DFT results

3C-SiC (F-43m) with V on 3.12% of the C sites (1.5×10²¹ cm⁻³), periodic array of neutral dopants, at the undoped r2SCAN lattice, site symmetry 3m, no spin-orbit coupling
functional: TASK on r2SCAN geometries
remark: not checked against measurements; the valence band edge is ill-defined
theoretical mean energy of the minority-spin in-gap impurity band above the valence band maximum: 0.95 eV
theoretical bottom of the dopant-induced minority-spin band in the bandgap, referenced to the top of the valence band: 0.75 eV
theoretical top of the minority-spin in-gap impurity band relative to the VBM: 1.10 eV
degree of filling of the minority-spin dopant band in the forbidden gap: 100 %
V contribution to the minority-spin impurity band in the band gap: 40 %
contribution of the atoms neighboring V to the minority-spin in-gap impurity band: 26 %

SiC (polytype 4H, P63mc) with 7.6×10²⁰ cm⁻³ of Zn impurities at 1.56% occupancy of the Si sublattice, dopants: neutral and periodic, site: hexagonal, neighbors: 4 C, lattice: undoped r2SCAN, site symmetry: 3m, SOC: off
functional: TASK on r2SCAN geometries
remark: not checked against measurements; another form is close in energy, and other methods may prefer it; the valence band edge is ill-defined
theoretical mean energy of the minority-spin in-gap impurity band above the valence band maximum: 0.28 eV
theoretical bottom of the dopant-induced minority-spin band in the bandgap, referenced to the top of the valence band: 0.01 eV
theoretical top of the minority-spin in-gap impurity band relative to the VBM: 0.55 eV
degree of filling of the minority-spin dopant band in the forbidden gap: 34 %
Zn contribution to the minority-spin impurity band in the band gap: 16 %
contribution of the atoms neighboring Zn to the minority-spin in-gap impurity band: 37 %

P63mc phase of AlN incorporating 3.0×10²¹ C atoms per cm³ in place of 6.25% of its Al atoms, periodic array of neutral dopants, undoped r2SCAN lattice, site symmetry m, no SOC
functional: TASK on r2SCAN geometries
remark: not checked against measurements
theoretical mean energy of the minority-spin in-gap impurity band above the valence band maximum: 0.65 eV
theoretical bottom of the dopant-induced minority-spin band in the bandgap, referenced to the top of the valence band: 0.33 eV
theoretical top of the minority-spin in-gap impurity band relative to the VBM: 0.81 eV
degree of filling of the minority-spin dopant band in the forbidden gap: 100 %
C contribution to the minority-spin impurity band in the band gap: 2 %
contribution of the atoms neighboring C to the minority-spin in-gap impurity band: 70 %

GaN:Hg (P6₃mc) with [Hg] = 6.1×10²⁰ cm⁻³ (1.39% of Ga sites), periodically doped with neutral impurities, r2SCAN cell parameters from before doping, excluding SOC
functional: TASK on r2SCAN geometries
remark: not checked against measurements; its carriers are neither clearly free nor bound; the valence band edge is ill-defined
theoretical mean energy of the minority-spin in-gap impurity band above the valence band maximum: 0.15 eV
theoretical bottom of the dopant-induced minority-spin band in the bandgap, referenced to the top of the valence band: 0.07 eV
theoretical top of the minority-spin in-gap impurity band relative to the VBM: 0.24 eV
degree of filling of the minority-spin dopant band in the forbidden gap: 52 %
Hg contribution to the minority-spin impurity band in the band gap: 13 %
contribution of the atoms neighboring Hg to the minority-spin in-gap impurity band: 37 %

GaN:Pb (P6₃mc) with [Pb] = 6.1×10²⁰ cm⁻³ (1.39% of Ga sites), periodically doped with neutral impurities, r2SCAN cell parameters from before doping, excluding SOC
functional: TASK on r2SCAN geometries
remark: not checked against measurements
theoretical mean energy of the minority-spin in-gap impurity band above the valence band maximum: 2.90 eV
theoretical bottom of the dopant-induced minority-spin band in the bandgap, referenced to the top of the valence band: 2.60 eV
theoretical top of the minority-spin in-gap impurity band relative to the VBM: 2.97 eV
degree of filling of the minority-spin dopant band in the forbidden gap: 0.0 %
Pb contribution to the minority-spin impurity band in the band gap: 30 %
contribution of the atoms neighboring Pb to the minority-spin in-gap impurity band: 49 %

P63mc phase of AlN incorporating 1.3×10²¹ Ge atoms per cm³ in place of 2.78% of its Al atoms, periodically doped with neutral impurities, r2SCAN cell parameters from before doping, excluding SOC
functional: HSE06 on r2SCAN geometries
remark: not checked against measurements
theoretical mean energy of the minority-spin in-gap impurity band above the valence band maximum: 5.49 eV
theoretical bottom of the dopant-induced minority-spin band in the bandgap, referenced to the top of the valence band: 5.12 eV
theoretical top of the minority-spin in-gap impurity band relative to the VBM: 5.60 eV
degree of filling of the minority-spin dopant band in the forbidden gap: 0.0 %
Ge contribution to the minority-spin impurity band in the band gap: 33 %
contribution of the atoms neighboring Ge to the minority-spin in-gap impurity band: 42 %

SiC (polytype 4H, P63mc) with 3.8×10²⁰ cm⁻³ of In impurities at 0.781% occupancy of the Si sublattice, dopants: neutral and periodic, site: hexagonal, neighbors: 4 C, lattice: undoped r2SCAN, site symmetry: 3m, SOC: off
functional: LAK on r2SCAN geometries
remark: not checked against measurements; another form is close in energy, and other methods may prefer it; its carriers are neither clearly free nor bound; the valence band edge is ill-defined
theoretical mean energy of the minority-spin in-gap impurity band above the valence band maximum: 0.14 eV
theoretical bottom of the dopant-induced minority-spin band in the bandgap, referenced to the top of the valence band: 0.04 eV
theoretical top of the minority-spin in-gap impurity band relative to the VBM: 0.21 eV
degree of filling of the minority-spin dopant band in the forbidden gap: 29 %
In contribution to the minority-spin impurity band in the band gap: 11 %
contribution of the atoms neighboring In to the minority-spin in-gap impurity band: 28 %

GaAlAs2 (P-4m2) doped with oxygen to 3.4×10²⁰ cm⁻³ (1.56% of the arsenic sites), ordered alloy, periodic array of neutral dopants, at the undoped r2SCAN lattice, site symmetry mm2, no spin-orbit coupling
functional: r2SCAN meta-GGA
remark: not checked against measurements; another form is close in energy, and other methods may prefer it
theoretical mean energy of the minority-spin in-gap impurity band above the valence band maximum: 1.35 eV
theoretical bottom of the dopant-induced minority-spin band in the bandgap, referenced to the top of the valence band: 0.98 eV
theoretical top of the minority-spin in-gap impurity band relative to the VBM: 1.51 eV
degree of filling of the minority-spin dopant band in the forbidden gap: 2 %
O contribution to the minority-spin impurity band in the band gap: 7 %
contribution of the atoms neighboring O to the minority-spin in-gap impurity band: 40 %